At the PBE level, BaCrTeSe (P21/m, #11) shows an atomic volume of 31.8 Å³ per atom. At the HSEsol level, BaMg4PbSb2 (P4/mmm, #123) shows a theoretical bandgap of 0.35 eV. According to r²SCAN, Ti4N5 (Cmcm, #63) has a theoretical bandgap of 0.00 eV. At the DD-RSH-CAM with spin-orbit coupling level, Y3O3BrCl2 (Cmme) shows a theoretical bandgap of 7.21 eV.